Calculations on the (100) facet of RbKSc₂As₂O [I4mm, no. 107] (8.7 Å thick layer) with SevenNet-l3i5 (machine-learned potential) yield a surface energy σ of 0.55 J/m².
With PET-OMat-S (machine-learned potential), we obtain for the (001) facet of ZrRuIn [Cmcm, no. 63] (11.0 Å thick layer) a surface energy σ of 1.36 J/m².
Calculations on the (110) facet of SrZnSn₂ [P2₁/m, no. 11] (9.8 Å thick layer) with HISS (remark: doubtful: it includes the strain energy of another functional's geometry) yield a surface energy σ of 0.56 J/m².
With HSE06 hybrid DFT, we obtain for the (100) surface of Co2NiAl5 [I4mm] (7.9 Å film) (remark: doubtful: it includes the strain energy of another functional's geometry) a surface energy σ of 1.51 J/m².
Calculations on the (110) facet of Ba₄CuZn [P4/mmm, no. 123] (11.3 Å thick layer) with mBEEF (remark: doubtful: it includes the strain energy of another functional's geometry) yield a surface energy σ of 0.34 J/m².
With r2SCAN meta-GGA, we obtain for the (100) surface of BaZnO2 [Pna21] (9.5 Å film) a surface energy σ of 0.52 J/m².
Calculations on the (001) facet of Ni₈InSn₂ [Immm, no. 71] (16.4 Å thick layer) with HISS (remark: doubtful: it includes the strain energy of another functional's geometry) yield a surface energy σ of 1.92 J/m².
With PET-OMAD-S (machine-learned potential), we obtain for the (010) facet of Zr₂N₂O [C2/m, no. 12] (4.3 Å thick layer) a surface energy σ of 1.13 J/m².
With HSE06 hybrid DFT, we obtain for the (112̄0) facet of ordered HfAs₀.₅P₀.₅ [R3m, no. 160] (5.5 Å thick layer) (remark: doubtful: it includes the strain energy of another functional's geometry) a surface energy σ of 1.80 J/m².
Calculations on the (100) facet of silver zinc phosphate (AgZnPO₄) [I4̄, no. 82] (5.1 Å thick layer) with DFT (PBEsol) yield a surface energy σ of 0.54 J/m².
With DFT (PBEsol), we obtain for the (100) facet of La₂TaN₃O [Immm, no. 71] (9.9 Å thick layer) a surface energy σ of 1.30 J/m².
Calculations on the (100) facet of Zn₃STe₂ [Imm2, no. 44] (12.4 Å thick layer) with Stillinger-Weber (force field) yield a surface energy σ of 0.81 J/m².
With r2SCAN meta-GGA, we obtain for the (100) facet of ordered Cd₀.₂₅Zn₀.₇₅O [I4̄2m, no. 121] (9.4 Å thick layer) a surface energy σ of 2.05 J/m².
Calculations on the (110) facet of Ca₃PbH₂ [Cmcm, no. 63] (20.8 Å thick layer) with BEEF-vdW (remark: doubtful: it includes the strain energy of another functional's geometry) yield a surface energy σ of 0.82 J/m².
With PET-OMat-S (machine-learned potential), we obtain for the (110) facet of Ir₄CoAl₅ [P4/mmm, no. 123] (4.2 Å thick layer) a surface energy σ of 2.04 J/m².
Calculations on the (110) facet of Sc₅Ir₄Ga [P4/mmm, no. 123] (4.5 Å thick layer) with DFT (PBEsol) yield a surface energy σ of 1.65 J/m².
Calculations on the (010) surface of Y2Sb [Pnma] (8.6 Å film) with r2SCAN meta-GGA yield a surface energy σ of 1.06 J/m².
With optB88-vdW, we obtain for the (100) facet of ordered In₀.₅Al₀.₅N [Pna2₁, no. 33] (8.6 Å thick layer) (remark: doubtful: it includes the strain energy of another functional's geometry) a surface energy σ of 1.91 J/m².
With WC, we obtain for the (100) facet of WAlO₄ [Cmmm, no. 65] (15.9 Å thick layer) (remark: doubtful: it includes the strain energy of another functional's geometry) a surface energy σ of 2.55 J/m².
With SevenNet-0 (machine-learned potential), we obtain for the (110) facet of AuAg₄Zn₄ [I4/mmm, no. 139] (12.4 Å thick layer) a surface energy σ of 0.81 J/m².
With PBEsol+D3(BJ), we obtain for the (11-20) surface of BaSrAu4 [P6/mmm] (4.8 Å film) (remark: doubtful: it includes the strain energy of another functional's geometry) a surface energy σ of 1.27 J/m².
With DFT (PBEsol), we obtain for the (100) facet of AgIn₂AsSe₂ [I4̄m2, no. 119] (8.5 Å thick layer) a surface energy σ of 0.42 J/m².
Calculations on the (010) surface of Sr5Si4 [C2/m] (7.2 Å film) with DFT (PBEsol) yield a surface energy σ of 0.91 J/m².
With HSE12, we obtain for the (010) facet of ordered MoSi₀.₅Ge₁.₅ [Cm, no. 8] (9.8 Å thick layer) (remark: doubtful: it includes the strain energy of another functional's geometry) a surface energy σ of 2.58 J/m².
Calculations on the (110) facet of Ta₅Ru [C2/m, no. 12] (9.2 Å thick layer) with SCAN+rVV10 (remark: doubtful: it includes the strain energy of another functional's geometry) yield a surface energy σ of 3.23 J/m².
With DFT (PBEsol), we obtain for the (001) surface of CsF2 [I4/mmm] (7.1 Å film) a surface energy σ of 0.28 J/m².
With r2SCAN meta-GGA, we obtain for the (0001) facet of TaRu₃ [P6₃/mmc, no. 194] (6.5 Å thick layer) a surface energy σ of 2.52 J/m².
With PET-OMAD-S (machine-learned potential), we obtain for the (001) facet of Sr₃Au₂Ge₂ [C2/m, no. 12] (14.5 Å thick layer) a surface energy σ of 0.76 J/m².
Calculations on the (100) facet of ZrIrCu [Cmcm, no. 63] (6.3 Å thick layer) with DFT (PBEsol) yield a surface energy σ of 2.22 J/m².
Calculations on the (100) facet of SrCo₂Ga₅ [Immm, no. 71] (7.9 Å thick layer) with HSE06 hybrid DFT (remark: doubtful: it includes the strain energy of another functional's geometry) yield a surface energy σ of 1.26 J/m².
Calculations on the (110) surface of Ge3C2 [Imm2] (4.9 Å film) with DFT-LDA (remark: doubtful: it includes the strain energy of another functional's geometry) yield a surface energy σ of 1.90 J/m².
With r2SCAN meta-GGA, we obtain for the (10-10) surface of Ti3Mo3Ge2Si [P-62m] (12.0 Å film) a surface energy σ of 2.17 J/m².